{"compound": "second transition state in the aqueous cleavage of the Zn-O bond of Zn(OH)(H2O)2-OZn(OH)(H2O)2 (a cluster model of an oxide of In, Ga, Zn or Sn, such as IGZO or ITO) by HO2⁻ (keeping its O-O bond)", "system": "3 further explicit waters, etchant at 1 mol/L, a path on which the metal first binds the new group; at this point: Zn-O breaks", "method": "ωB97M-V/SMD//B3LYP-D4", "IAO charge on the central Zn atom [e]": 1.53, "IAO charge q(O) of the leaving atom [e]": -1.10}
{"compound": "transition state in the aqueous cleavage of the Zn-O bond of Zn(OH)(H2O)2-OSn(OH)3 (a cluster model of an oxide of In, Ga, Zn or Sn, such as IGZO or ITO) by acid hydrolysis with H3O⁺", "system": "3 further explicit waters, etchant at 1 mol/L, hydrolysis; at this point: Zn-O breaks", "method": "ωB97M-V/SMD//B3LYP-D4", "IAO charge on the central Zn atom [e]": 1.57, "IAO charge q(O) of the leaving atom [e]": -0.91}